Calculated properties

With r²SCAN+D3(BJ), we obtain for Ga6Al2Se5S3 (P3m1) a lattice parameter a of 3.686 Å and a lattice parameter c of 31.88 Å.
Calculations on CoSeBr (P-1) with r²SCAN+rVV10 yield a lattice parameter a of 3.430 Å, a lattice constant b of 6.144 Å and a lattice parameter c of 6.276 Å.
Calculations on bromine on the selenium site (3-fold site) in Sb8Se3 (C2/m) (1 in 9) with r²SCAN+D3(BJ) yield a lattice parameter a of 7.331 Å, a lattice constant b of 4.252 Å, a lattice parameter c of 21.02 Å, an average distance from the dopant site to its 3 nearest neighbors of 3.094 Å and a relative change in volume per atom of 1.342 %.
Calculations on bismuth on the antimony site (next to 4 In) in In4AlAs3Sb2 (R3m) (1 in 8) with DFT-r2SCAN yield a lattice parameter a of 4.389 Å, a lattice parameter c of 54.09 Å, an average distance from the dopant site to its 4 nearest neighbors of 2.833 Å and a relative change in volume per atom of 0.464 %.
Calculations on Fe substituting for Co in Rb2RhCo2S4 (Fmmm) (1 in 8) with DFT-HSE06 yield a lattice parameter a of 5.829 Å, a lattice constant b of 10.13 Å, a lattice parameter c of 14.33 Å, an average distance from the dopant site to its 4 nearest neighbors of 2.255 Å and a relative change in volume per atom of 0.310 %.
Calculations on zinc on the palladium site (site 2 of 5) in PtPd12Sn3 (P4/mmm) (1 in 24) with DFT-r2SCAN yield a lattice parameter a of 4.035 Å, a lattice parameter c of 15.47 Å, an average distance from the dopant site to its 12 nearest neighbors of 2.788 Å and a relative change in volume per atom of -0.080 %.
With DFT-r2SCAN, we obtain for Ta2W2Mo (R-3m) a lattice parameter a of 4.551 Å and a lattice parameter c of 13.81 Å.
Calculations on Na substituting for Hf in tetragonal SrHfO3 (I4/mcm) (25% Na) with DFT-r2SCAN yield a lattice parameter a of 5.736 Å, a lattice parameter c of 8.464 Å, an average distance from the dopant site to its 6 nearest neighbors of 2.296 Å and a relative change in volume per atom of 2.506 %.